According to rev-vdW-DF2, TeBr2 (tellurium(II) bromide) (space group No. 136) (on the lattice of TeI2) has an electron effective mass m* of 0.38 m0.
At the DFT-PBEsol level, Lu4In4AlGaN10 (space group No. 6) shows an electron effective mass m* of 0.16 m0.